DFT results

Cs2Au2VTe4 (space group C222) by r2SCAN+rVV10 -> magnetic moment per atom 0.11 μ_B/atom
Ti4ZnGeN2 (space group P-6m2) by r2SCAN -> spectral reflectance R(λ) at 450 nm 48 %, spectral reflectance R(λ) at 550 nm 51 %, spectral reflectance R(λ) at 633 nm 53 %, spectral reflectance R(λ) at 650 nm 54 %
Mg14AlSb (space group Amm2) by r2SCAN -> average QTAIM charge of Al -2.70 e, average QTAIM charge of Sb -2.41 e
aluminum antimonate (space group I4_1md) by r2SCAN -> electron density-of-states effective mass 0.33 mₑ, N_C (300 K) 4.7e+18 cm⁻³, energy difference between the first and second conduction bands 2.35 eV, hole eff. mass 1.5 mₑ, hole density-of-states effective mass 1.4 mₑ, N_V (300 K) 4.4e+19 cm⁻³
MgHfCo2 (space group P4/mmm) by r2SCAN -> spectral reflectance R(λ) at 450 nm 54 %, spectral reflectance R(λ) at 550 nm 53 %, spectral reflectance R(λ) at 633 nm 55 %, spectral reflectance R(λ) at 650 nm 55 %
LiTlMoO4 (space group Cm) by r2SCAN -> formation energy per atom -2.00 eV/atom
Sr2Pt3CuSi4 (space group P-4m2) by r2SCAN -> bulk elastic modulus 119 GPa
Sc3Zr (space group Imm2) by r2SCAN -> ħω_p (intraband, unscreened) 2.50 eV, minimum unscreened plasma energy over polarizations 2.11 eV, first (lowest) plasmon energy 7.87 eV, percentage of solar radiation absorbed by an opaque slab 44 %, VLT (10 nm film) 21 %, spectral extent of optical hyperbolicity 0.00 eV
RbClF2 (space group P6_3/mmc) by HSE06 -> calculated band gap 5.31 eV
Mg2In2Ga15 (space group R-3m) by r2SCAN -> cell volume per atom 19.9 Å³ per atom
CuAu2Zn (space group I-4m2) by r2SCAN -> mean imaginary dielectric constant ε₂ due to interband transitions at wavelengths of 800 to 2500 nm 26
PdSiTe4 (space group C2/m) by r2SCAN+rVV10 -> optical absorption per unit volume of a small spherical particle in water between 400 and 700 nm 17 μm²/μm³, optical absorption per unit volume of a small spherical particle in water between 700 and 1350 nm 3.5 μm²/μm³
Ba6RhPtAg2 (space group P2_1/c) by r2SCAN -> average QTAIM charge of Ba 1.04 e, average QTAIM charge of Rh -1.79 e, average QTAIM charge of Pt -1.72 e, average QTAIM charge of Ag -1.35 e
Mg4ReN5 (space group I4) by r2SCAN -> energy separation ΔE to the next valence band 0.47 eV
BiMgGaS4 (space group Imma) by r2SCAN -> effective mass of electrons along the crystallographic b axis 0.17 mₑ, m_e* along a 0.31 mₑ, electron effective mass along c 0.32 mₑ
C4H4Br2O4 (space group P2_1/c) by r2SCAN + SOC -> energy separation of the spin-split valence bands 0.00 meV, linear-in-k valence-band spin-splitting parameter 0.00 eV Å, magnitude of the conduction-band spin splitting 0.00 meV, spin-splitting parameter α of the conduction band 0.00 eV Å